crystal; space group; case; theory; remark; result
In-Ga-Zn oxide (amorphous, 5:1:3 metal atomic ratio); -; "O atom (bonded to 2 In and 2 Zn; to 1 In and 2 Zn without the defect; 3.49 Å from the defect) at an O vacancy with one H 3.0 Å away (charge -1; as H on metal; the missing O was bonded to 1 Ga and 2 Zn; the metals nearest to the vacant site are Ga at 1.6 Å, Zn at 1.7 Å, Zn at 2.0 Å, Zn at 3.0 Å and Zn at 3.2 Å)"; HSE06 on r2SCAN geometries; "such values missed their lab check; a learned potential made the glass; it may ionize in a larger cell; metals trap two of the electrons, and in HSE06 such forms are almost never as stable as charge +1"; C_Q (e²qQ/h) of ¹⁷O -2.88 MHz
W2N; I41/amd; free-standing 0.59 nm diameter [001] nanowire, 18 atoms per repeat, as W12N6; r2SCAN meta-GGA; "this method missed its lab check on elements' work functions; magnetic here, unlike the bulk, perhaps spuriously; counted from a Fermi level inside its gap"; work function Φ 3.69 eV
hydroxylated monoclinic HfO2(001), with 7.6 bridging OH per nm², then modified (OH replaced by F: 0.9 per nm²); -; recoil ejection of HfF from the surface, HfF with its shared ligands kicked outward normal to the surface, its Hf bonded to 5 surface O atoms and its F atoms making 1 bonds to surface Hf, Hf 1.75 Å under the uppermost atom, 1.06 nm², 0 K; r2SCAN molecular dynamics; not checked against measurements; "estimated final outward KE of escaped HfFO(OH) following a recoil of 18.57 eV 3.00 eV; estimated final outward KE of escaped HfFO(OH) following a recoil of 19.79 eV 4.57 eV; estimated final outward KE of escaped HfFO(OH) following a recoil of 22.49 eV 7.58 eV; estimated final outward KE of escaped HfFO(OH) following a recoil of 29.04 eV 13.66 eV"
zinc blende gallium arsenide; F4̄3m, #216; Ti_{Ga} defect, charge 0, spin 1/2, about D2d symmetry, nucleus: Ti with 4 As at 2.51 to 2.52 Å, part of the defect and with the most spin; HSE06 hybrid DFT; "transition-metal guests' couplings missed their lab check; much of the isotropic part may be the PAW potential's error; the orbital term is left out, and may be large"; "⁴⁷Ti principal hyperfine coupling constant (smallest in magnitude) 11.4 MHz; ⁴⁷Ti principal hyperfine coupling constant (intermediate in magnitude) 11.4 MHz; ⁴⁷Ti hyperfine matrix eigenvalue with the largest absolute value 54.3 MHz; core-polarization contribution to the ⁴⁷Ti isotropic hyperfine coupling 55.4 MHz"
amorphous form of InGaZnO₄; -; "O atom (neighbours Ga at 1.92 Å (which has 5 O), In at 2.18 Å (4 O), In at 2.35 Å (6 O), In at 2.36 Å (6 O); 4.12 Å from the defect) at an O vacancy with one H 2.5 Å away (charge 0; as H on metal; the missing O was bonded to 2 In and 2 Zn; the metals nearest to the vacant site are In at 2.3 Å, Zn at 2.4 Å, Zn at 2.4 Å, In at 2.8 Å and Zn at 2.9 Å)"; HSE06 on r2SCAN geometries; "not checked against measurements; a learned potential made the glass; it may ionize in a larger cell; this form is never the stable one in HSE06"; "¹⁷O a_iso -139 MHz; oxygen-17 principal hyperfine parameter A of smallest magnitude -128 MHz; intermediate-magnitude ¹⁷O A-tensor principal component -129 MHz; ¹⁷O HFC tensor principal value of greatest magnitude -159 MHz"
amorphous In-Zn-O with In:Zn = 2:1; -; "In atom (with a share of the trapped electrons; neighbours O at 2.09, 2.12 and 2.16 Å; nearest metal Zn at 3.31 Å; 3.99 Å from the defect) at interstitial H (charge -1; as a hydroxyl; nearest metals Zn at 2.1 Å, Zn at 2.4 Å, In at 2.7 Å, In at 2.8 Å and In at 2.9 Å)"; r2SCAN meta-GGA; "such values missed their lab check, which had only other elements; a learned potential made the glass; it may ionize in a larger cell; metals trap two of the electrons, and in HSE06 such forms are almost never as stable as charge +1"; "¹¹⁵In C_Q 157 MHz; electric-field-gradient (EFG) asymmetry η 0.49"
a shorted capacitor of polar (Pca21) Hf0.5Zr0.5O2 (001) between Si-ended CoSi2(001) electrodes; -; 8 cation planes thick, ordered alloy, fluorite-type CoSi2 strained to fit the film, abrupt single-domain model, polarization counted from cubic fluorite, with 1/2 F added for each outermost cation at its top interface, polarized away from the top interface; RPBE on r2SCAN+rVV10 geometries; "not checked against measurements; the electrode is strained by up to 5.1%; an electrode reconstructed; includes any change in the interface's reconstruction"; energy change from the stoichiometric interface (relative to F2 at 0 K, uncorrected) -3.61 eV per F added
cubic silicon (Si); Fd3̄m, #227; Si-site Cr impurity at the 90-degree Shockley partial dislocation, Burgers vector 1/6⟨112⟩, line along ⟨110⟩, glide plane (111), core structure: glide set, with the single-period reconstruction, one defect per 15.4 Å of line; HSE06 on r2SCAN geometries; the same calculation in r2SCAN missed its lab check; "binding energy to the dislocation (positive = attractive) for a mid-gap Fermi level, charge state -1 at the core and 0 in the bulk 1.28 eV; defect–dislocation binding energy for q = 0, positive for attraction 1.13 eV; defect–dislocation binding energy for q = -1, positive for attraction 1.58 eV"
elementary step Ta(CH₃O)₃(NH₂)(ad) → Ta(CH₃O)₂(NH₂)(ad) + CH₃O(ad) on ε-TaN(101̄1) terminated by N atoms; -; -; rev-vdW-DF2; -; "Ta-O bond length in the transition state (breaking bond) 3.25 Å; magnitude of the TS imaginary frequency with the slab atoms held fixed 82 cm-1; q_Bader(ads) at the TS -0.34 e; ZPE difference between transition state and initial state -0.05 eV"
CH₃(ads) on Rh(111) with an initial EtCp coverage of 1.9 per nm²; -; slab area 1.57 × 10⁻¹⁴ cm² per cell; RPBE//rev-vdW-DF2; the same calculation in rev-vdW-DF2 missed its lab check on clean surfaces; adsorption energy E_ads (negative = bound) -1.28 eV
added argon atom in amorphous Ti₃₅Si₂₂N₄₃; -; average over simulation cells, without tunneling correction; RPBE + harmonic transition-state theory on rescaled r2SCAN geometries and vibrations; "not checked against measurements; a most stable site has a host atom moved to another place, and a lower one may have been missed; mostly host atoms move at a saddle, so the prefactor is poor; leaves out a cell with no converged saddle; for H in metallic glasses such barriers are mostly above the measured ones; a learned potential made the glass; may be off by several orders of magnitude"; "common logarithm of the diffusion coefficient D (m² s⁻¹) at 25 °C -77.6; common logarithm of the diffusion coefficient D (m² s⁻¹) at 100 °C -63.5; common logarithm of the diffusion coefficient D (m² s⁻¹) at 400 °C -38.4"
dissociation of SiClI₃* into SiI₃* and Cl* on Si-terminated hexagonal MoSi₂(101̄1); -; -; harmonic transition-state theory on RPBE//rev-vdW-DF2; the surface itself rearranges; log₁₀ of the surface reaction probability per collision from the gas phase at 300 °C -16.7
the gas-phase abstraction NbH3Cp2 + Cl → NbH2Cp2 + HCl; -; -; ωB97X-D3(BJ); -; "R_Nb–H (reacting bond in reactant 1) 1.74 Å; MBO of the reacting Nb–H bond in reactant 1 0.85; q(Nb) (Hirshfeld, reactant 1) 0.41 e"
In-Ga-Zn oxide (amorphous, 1:1:4 metal atomic ratio); -; "O atom (bonded to 1 Ga and 3 Zn; 3.22 Å from the defect) at interstitial H (charge -1; as a hydroxyl; nearest metals Zn at 2.3 Å, Zn at 2.5 Å, Zn at 2.5 Å, Zn at 2.6 Å and Ga at 2.9 Å)"; r2SCAN meta-GGA; "such values missed their lab check; a learned potential made the glass; it may ionize in a larger cell; metals trap two of the electrons, and in HSE06 such forms are almost never as stable as charge +1; includes a lasting rearrangement of the glass"; "C_Q (e²qQ/h) of ¹⁷O -1.81 MHz; electric-field-gradient (EFG) asymmetry η 0.78"
(101)-oriented alpha-cristobalite SiO₂ with a silanol number of 4.9 OH/nm2 (all single silanols); -; reaction OH* + EtOH → OEt* + H2O (surface group's replacement), simulation box cross-sectional area: 1.63 nm2; HSE06-D3(BJ)//r2SCAN+rVV10; not checked against measurements; "initial-state adsorption energy ΔE_ads (negative if energetically favourable) -0.84 eV; energy of reaction ΔEr (reactants and products both separated) -0.06 eV; final-state energy with the by-product desorbed, referenced to the isolated reactants (best site found) -0.16 eV; reaction energy ΔE from non-interacting reactants to adsorbed products, desorption not included -0.81 eV; desorption energy of the gas-phase product 0.75 eV"
monoclinic-phase HfO₂(001) capacitor with TaN(001) electrodes; -; "N atom (bonded to 5 Ta at 2.02 to 2.46 Å; 3.5 Å from the defect's centre; in the electrode's outer plane) at Al on Hf's site (3.2 Å into the monoclinic HfO2(001) from the electrode's outer plane) in a stack"; r2SCAN meta-GGA; "one small model of the interface; the stack has a lower, rebuilt form; includes a wider rearrangement of the stack; atoms move off their sites"; ground-state Bader charge of N -1.68 e
ZrSiO4; I41/amd; Cr on Zr's site; r2SCAN with HSE06 band edges; "a further charge may be stable; the carriers may be the host's own; a charge may not be stable; this method missed its lab check"; max. stable charge state q 2 e
adsorbed Bi cluster of size n = 5 on Pt(111); -; lowest in energy among the flat-lying isomers; r2SCAN+rVV10; -; "minimum intra-cluster Bi-Bi bond length 3.39 Å; shortest distance to a surface Pt atom 2.63 Å; Bader net charge on the supported cluster (positive = electron-deficient) 2.86 e; total Hirshfeld spin moment of the cluster 0.0 Bohr magnetons; cluster/support interaction energy with the isolated cluster kept at its adsorbed geometry (positive for attraction) 16.81 eV"
activated complex for sulfur diffusion into the (111) face of palladium; -; S at 1.7 at./nm², between its strongest binding sites on the surface and within 2.15 Å below it; rev-vdW-DF2; -; "S vibrational frequency (lower of two transverse modes, frozen lattice) 240 cm-1; vibrational wavenumber of S in the frozen host (upper of two modes normal to the path) 427 cm-1"
As-on-Al substitution close to the Al₂O₃/In₀.₅Ga₀.₅As(001) interface, In₀.₅Ga₀.₅As cation-terminated; -; 2.1 Å into the amorphous Al2O3 from interface 1, the upper cation-terminated (001) face of In0.5Ga0.5As against Al2O3, at a site bonded to 6 O; HSE06 hybrid DFT; "one site in one model; one charge is only metastable; this method missed its lab check; includes rebonding"; ΔQ between the relaxed geometries of charge states +2 and +1 4.8 amu^½ Å
BN; F-43m; C on N's site next to a vacancy of B, charge -1, spin 1/2, about Cs symmetry, nucleus: C with 3 B at 1.56 Å, part of the defect, 2.75 Å from the atom with the most spin; DD-PBE0 on HSE06 geometries; -; "carbon-13 contact hyperfine coupling 0.86 MHz; ¹³C anisotropic hyperfine parameter b (A∥ = a + 2b) -5.69 MHz; Voronoi spin population of the atom -0.021 electrons"
Ca-doped rock-salt BaO (2 Ca replacing Ba in 16 formula units); -; one quasi-random cell, stress-free, space group Fmm2, pseudocubic axes a ≤ b ≤ c; DFT (PBEsol); "not checked against measurements; functionals disagree on whether it's polar; includes local shifts around the defects"; "average Ba polar off-centering along a 0.000 Å; mean Ba polar displacement along the b axis 0.000 Å; average c-axis polar displacement of barium atoms 0.119 Å"
O₃ on F-capped TiN(111), one full F layer on the next layer's N sites; -; coverage 1.08 per nm², reacted: split into O2 (on Ti) and O (on Ti), 1 O-O bond opened; rev-vdW-DF2; "not checked against measurements; an idealized termination; other products may be lower"; energy of reactive adsorption from the gas phase, negative for exothermic adsorption -6.44 eV
Mo3Al; Pm-3n; Ti migration by the vacancy mechanism, on Mo's site, paired with a vacancy of Mo; PBEsol on r2SCAN geometries; "the same calculation in r2SCAN missed its lab check; an upper bound"; extrinsic diffusion activation energy (fixed vacancy concentration) 3.41 eV
a-Si:H (10% H, H₁₂Si₁₀₈ cell); -; reaction Si-H + H2S → Si-SH + H2 of one molecule with one Si-H bond, bond length 1.49 Å at one typical site, Si under attack bonded to 2 H and 2 Si, leaving H to 1 Si; PBE0-D3(BJ) on r2SCAN+rVV10 geometries; a learned potential made the glass; "computed Γ-point band gap of the cell before the molecule is introduced 2.23 eV; computed supercell band gap at Γ with the unreacted molecule nearby 2.22 eV; computed HOMO–LUMO gap of the transition-state cell at Γ 2.23 eV; computed zone-center band gap of the reacted supercell 2.25 eV"
uncovered (111) face of In₂O₃ in its bixbyite form; -; Cl atom (bonded to Hf, and to In of the surface) of intact adsorbed HfCl4, adsorbate coverage of 0.56 per nm²; PBEsol ΔSCF on r2SCAN+rVV10 geometries; "not checked against measurements; partly dissociated, with a bond stretched by over 18%; at best metastable, as a reacted form is lower"; Cl 2p3/2 binding energy shift relative to Cl bonded to Hf in gas-phase HfCl₄ -2.42 eV
self-trapped holes (a peroxide at charge +2) in amorphous Ga-Zn oxide (Ga:Zn = 2:1); -; mean over sites at the top of the valence band, Fermi level at the conduction band minimum, against the perfect film; HSE06 hybrid DFT; "a learned potential made the glass; not checked against measurements, and a related check on crystals missed"; E_form, charge state +2 4.82 eV
rutile TiO2 with 1 Ga for Ti and 1 V for Ti in 16 formula units; -; lowest arrangement found, stress-free, space group Cm, the ideal rutile cell's axes a ≤ b, single domain at 0 K and fixed strain; r2SCAN+rVV10 with PBEsol's Born charges and ε∞; "this method missed its lab check; the cell is polar, so this may be a frozen ferroelectric's response; undoped rutile TiO2 comes out much too soft"; "εr along c between E = −1 and +1 MV/cm 164; field-induced polarisation along c at 1 MV/cm, stiffer sense 14.12 μC/cm²; energy storage density at 1 MV/cm in the stiffer direction along the c axis 6.70 J/cm³; polarization change ΔP from 0 to 1 MV/cm along the softer of the ±c directions 14.66 μC/cm²; c-axis energy storage density (ESD) at 1 MV/cm for the softer polarity 6.79 J/cm³"
hexagonal ruthenium (Ru); P6₃/mmc, #194; randomly distributed substitutional Pd on Ru sites, 3.1 for every 100 atomic sites of the perfect crystal; DFT (PBEsol); -; "minimum interatomic distance r_min for Pd-Pd pairs 2.66 Å; minimum interatomic distance r_min for Pd-Ru pairs 2.64 Å; minimum interatomic distance r_min for Ru-Ru pairs 2.57 Å"
rutile GeO₂, clean (110) surface; -; ordered monolayer of the amine C12H27N (R-NH2 → RNH2*, R = dodecyl), molecules packed at 3.74 per nm², 2 to a cell; rev-vdW-DF2; "this kind of calculation missed its lab check; sensitive to the slab's thickness; such tilts were far too large"; mean θ_tilt (tail axis to surface normal) 46 °
wurtzite aluminum nitride; P6₃mc, #186; (Ca_{Al}–B_{Al}) defect complex, charge -1, atom: N with 1 B at 1.45 Å, 2 Al at 1.87 Å and 1 Ca at 2.24 Å, 1.5 Å from the defect; r2SCAN meta-GGA; -; "ground-state Bader charge of N -2.28 e; Bader charge difference Δq of N (defective minus pristine crystal) 0.12 e"
Si(NH₂)₂(OH)-NHSiH₃ + HF reaction in water (Si–N bond breaking, silicon nitride cluster model); -; 4 extra explicit H2O, [etchant] = 1 M, associative pathway; LC-ωPBE-D3(BJ)/SMD//B3LYP-D4; this method missed its lab check; "ΔG of the reactant complex vs. separated reactants (25 °C) -2.7 kJ/mol; ΔG of TS1 for Si-F bond formation at 25 °C with respect to the separate reactants 7.6 kJ/mol; Gibbs free energy at 25 °C of adduct intermediate Int1 referenced to the infinitely separated reactants -40.8 kJ/mol; relative Gibbs energy of TS2 (hydrogen transfer, 25 °C, separated reactants as zero) 10.4 kJ/mol; relative free energy at 25 °C of the adduct formed as the second intermediate, with the sum of the isolated reactants set to zero 6.7 kJ/mol; ΔG‡ of TS3 (step with 2 H transfers) with respect to the separated reactants at 25 °C 10.6 kJ/mol"